ordered Hf0.5Zr0.5O2 (Pc, monoclinic), Al-W pair (AlZr–WHf), polar orthorhombic phase, Hf and Zr in alternate (001) planes, charge -3, spin 1, about C1 symmetry, nucleus: O with 1 Hf at 2.10 Å, 1 W at 2.11 Å and 2 Zr at 2.14 to 2.20 Å, 2.11 Å from the atom with the most spin by r2SCAN on HSE06 geometries (remark: in a test radical the isotropic part was over 25% off the all-electron value) → a_iso(¹⁷O) -2.42 MHz, anisotropic part b of the ¹⁷O hyperfine interaction (A∥ = a_iso + 2b) 2.33 MHz
amorphous In-Zn oxide (In:Zn = 1:3), O atom (bonded to 1 In and 3 Zn at 1.98 to 2.28 Å), defect-free, quenched sample 6 by LAK on r2SCAN geometries (remark: such values missed their lab check; a learned potential made the glass) → ¹⁷O quadrupole coupling C_Q (eQV_zz/h) 2.14 MHz